Calculated properties

[r2SCAN with HSE06 band edges] W₃Mn electrode on Al₂O₃ (remark: a learned potential made the glass; doubtful): hole barrier = 4.33 eV
[dielectric-dependent PBE0] Nb₀.₉Si₀.₁O₂.₄₅ on a 4H-SiC substrate (remark: a learned potential made the glass): calculated insulator gap = 5.22 eV
[r2SCAN+rVV10] orthorhombic Ti₉Se₂(010) on hexagonal Ru(101̄0): work of separation = 3.85 J/m², shortest distance across = 2.29 Å, contact potential = -0.865 eV
[r²SCAN] ZrSi2-type HfGe₂: density = 10.08 g/cm³, energy above competing phases = -22 meV/atom, cohesive energy = 5.21 eV/atom, states at Fermi level = 0.26 per eV per atom
[r2SCAN+rVV10] TiN(110)/1L HfS₂ junction: unrelaxed work of separation = 1.59 J/m², spacing = 2.39 Å, work function of the contact = 3.05 eV, change of vacuum level on adding the sheet = 1.94 eV
[a dielectric-dependent hybrid with spin–orbit coupling] Ba₀.₅Pb₀.₅TiO₃/SrSn₀.₅Ti₀.₅O₃ heterojunction, pseudomorphic on GdScO₃(001): hole barrier from the first layer into the second = 1.23 eV, calculated first layer's gap = 2.55 eV, calculated second layer's gap = 5.21 eV
[r²SCAN] Sb₃Ru electrode on ZrO₂ (remark: a learned potential made the glass): work function of the parted electrode = 4.51 eV, unrelaxed work of separation = 0.249 J/m²
[r2SCAN+rVV10 with HSE06 band edges] R-3m RbLuS2(10-14) on P63/mmc BaAgP(11-20): valence offset (film less substrate) = -1.88 eV, conduction offset (film less substrate) = 0.618 eV
[r2SCAN+rVV10] tetragonal Zr₃GeO₈(103) on tetragonal CuAlS₂(101): work of separation = 1.38 J/m², shortest distance across = 1.75 Å, interface dipole = -1.57 eV
[r2SCAN with HSE06 band edges] AgSi3 on amorphous HfO2 (remark: a learned potential made the glass; doubtful): hole barrier = 4.26 eV
[r²SCAN] bromine in copper at 400 K: free energy of segregation to grain boundaries = -1.18 eV, segregation energy at the deepest site = -1.35 eV, volume added per dissolved atom = 11.8 Å³
[r2SCAN+rVV10] orthorhombic Ta₃N₅(001) on rhombohedral CdCl₂(0001): work of separation = 0.326 J/m², shortest distance across = 2.92 Å, interface dipole = 0.700 eV
[r²SCAN] RuAl on AlGaAs2(001): interface energy = 1.05 J/m²
[r2SCAN+rVV10] P-3m1 Cs2PtC2(11-20) on C2/c BiVO4(010), fit 2: work of separation = 0.821 J/m², shortest distance across = 2.73 Å, interface dipole = -2.81 eV
[r2SCAN+rVV10] cubic PtP₂(110) on β-ZrMo₂O₈(001): work of separation = 0.680 J/m², shortest distance across = 1.60 Å, interface dipole = -0.195 eV
[r²SCAN] Tl on an InGaAs₂(001) substrate: interface energy = 0.711 J/m²
[r2SCAN+rVV10] I-4 InPS4(100) on F-43m InP(100): shortest distance across = 2.11 Å, interface dipole = -0.109 eV
[r²SCAN] (331)-oriented cubic pyrochlore Bi₂Ti₂O₇ surface (remark: perhaps lowered by a distortion): surface energy = 0.76 J/m2
[r2SCAN+rVV10] β-Mn-type Mo₃Al₂C(110) on fcc Th(111), lattice match 4: work of separation = 3.07 J/m², shortest distance across = 2.38 Å, contact potential = 0.843 eV
[r²SCAN] Os₃Ga electrode on HfSiO₄ (remark: a learned potential made the glass; this method failed a lab check: effective work function on HfO₂): effective work function = 4.18 eV
[r2SCAN+rVV10 with HSE06 band edges] monolayer GaTe on Ni(100) (remark: this method failed a lab check: a barrier's change between two contacts, against spectra): electron barrier = 0.771 eV, hole barrier = 1.35 eV
[HSE06 with spin–orbit coupling] In₀.₁₈₇₅Ga₀.₈₁₂₅As/Al₀.₅₆₂₅Ga₀.₄₃₇₅As₀.₃₇₅P₀.₆₂₅ heterojunction, pseudomorphic on GaAs(001): electron barrier from the first layer into the second = 0.235 eV, hole barrier from the first layer into the second = 0.579 eV, calculated first layer's gap = 1.03 eV, calculated second layer's gap = 1.85 eV
[r2SCAN+rVV10] fcc Au(100) on monoclinic NdS₂(100) (remark: this method failed a lab check: work of separation): work of separation = 1.10 J/m²
[r2SCAN+rVV10] hexagonal Ho(101̄0) on cubic PtP₂(100) (remark: this method failed a lab check: work of separation): work of separation = 3.96 J/m²
[r2SCAN+rVV10] Pb(111)/1L GaSe junction: unrelaxed work of separation = 0.306 J/m², spacing = 3.49 Å, work function of the contact = 3.82 eV, change of vacuum level on adding the sheet = 0.106 eV
[r2SCAN+rVV10 with HSE06 band edges] hexagonal Sc₅Ge₃(0001) deposited on rhombohedral InSe(0001) (remark: this method failed a lab check: a barrier's change between two metals on one substrate): electron barrier = 0.687 eV, hole barrier = 0.437 eV
[r2SCAN+rVV10 with HSE06 band edges] orthorhombic MoO₃(100) on a sulvanite-type Cu₃VSe₄(110) substrate: valence offset (film less substrate) = -2.61 eV, conduction offset (film less substrate) = -1.11 eV
[r2SCAN+rVV10] vertical InSe/BiITe heterostructure of monolayers: binding energy = 11.4 meV/Å², spacing = 3.59 Å, interface dipole = 0.0299 eV
[r2SCAN+rVV10] rhombohedral Sb(0001) on fcc Pt(111): work of separation = 2.20 J/m², shortest distance across = 2.52 Å, contact potential = -1.74 eV
[r2SCAN+rVV10 with HSE06 band edges] interface between Au(001) and corundum-structured Al₂O₃(112̄0): electron barrier = 3.78 eV [experiment: Au on Al2O3 (amorphous): Schottky barrier for electrons 4.1 eV (ALD film on (100) Si, not crystallized, internal photoemission)]
[r2SCAN+rVV10] vertical MoS₂/Mo₀.₂₅W₀.₇₅Se₂ heterostructure of monolayers: binding energy = 17.6 meV/Å², spacing = 3.47 Å, interface dipole = 0.0563 eV
[r2SCAN+rVV10 with HSE06 band edges] bcc Li(111) deposited on rhombohedral Ga₂O₃(0001) (remark: this method failed a lab check: a barrier's change between two metals on one substrate): electron barrier = 0.321 eV, hole barrier = 4.31 eV